First-principles data

r²SCAN gives NiHf2S4 (Fd-3m) an E_f of -1.49 eV per atom.

r2SCAN+U gives HfTiVO6 (P42nm) (remark: the magnetic order is undecided) a net magnetic moment μ of 0.11 μB per atom.

HSE06+D3 predicts that BeH2 (Ibam) has a calculated band gap of 5.42 eV.

HSE06, on the structure from r2SCAN+U, of the electrons alone, at long wavelengths gives ilmenite-type MnNiO3 a n (HSE06) of 2.543 and a HSE06 birefringence of 0.151.

r²SCAN gives Ga2CaO4 (P2/m) a net magnetic moment μ of 0.00 μB per atom.

r2SCAN, of the electrons alone, at long wavelengths gives Ge5S18 (P2) a birefringence magnitude of 0.318 and a refractive index n of 2.135.

Boltzmann equation in the hybrid HSE06 predicts that Hf2PbSrO6 (Pmn2_1) (temperature: 300) has an average lattice thermal conductivity at 300 K from the Boltzmann transport equation (HSE06) of 1.58 W/mK, a lattice contribution to the thermal conductivity at 300 K, minimized over direction (Boltzmann equation, HSE06 hybrid functional) of 1.42 W/mK, a highest-to-lowest directional ratio of lattice thermal conductivity κ_l at 300 K obtained by solving the BTE with HSE06 of 1.21, a mean relative phonon linewidth at 300 K (HSE06) of 5.6 % and a κ_C/(κ_P + κ_C) at 300 K (phonon BTE, HSE06) of 36.95 %.

GGA-PBEsol predicts that the (100) surface of Y4ZrRuRhN (C2) has a surface energy σ of 1.38 J m-2.

r2SCAN+rVV10 predicts that ordered MnTe0.5S0.5 (Pmn2_1) has a highest longitudinal piezoelectric stress constant of 0.36 C/m², a highest longitudinal piezoelectric charge constant of 10.5 pC/N, a maximum shear piezoelectric coefficient of 10.2 pC/N, a hydrostatic piezoelectric charge coefficient of 3.8 pC/N, a lowest eigenvalue of the piezoelectric strain tensor d_3jk (field along polar axis 3) of -4.6 pC/N and a maximum effective transverse piezoelectric coefficient e31,f of 0.22 C/m².

r²SCAN predicts that Ga3In2O6N (P3m1) has a shear modulus of 87 GPa and an E-modulus of 226 GPa.

GGA-PBEsol gives In2Sb3O10 (P-42_1m) a net magnetic moment μ of 0.00 μB per atom.

r2SCAN+rVV10, for the best-conducting or the mean polarisation gives CuGe2AsTe (P2_1/c) (remark: above a zero of ε1 at 1.38 eV that is too damped to count) a lowest plasmon energy (best-conducting or mean polarization) of 16.38 eV.

r²SCAN predicts that Cd2MgYBaLiSb4 (P2_1/m) has a crystal density of 5.44 g/cm^3 and a cohesive energy per atom of 3.00 eV per atom.

r²SCAN gives BiPd3Te (R3) a cell volume per atom of 22.0 Å^3/atom.

r²SCAN predicts that V4P3N (P6_3/mmc) has an E_f of -0.95 eV per atom.

GGA-PBEsol gives the (10-12) surface of SnZnY (P6_3/mmc) a work function Φ of 4.13 eV.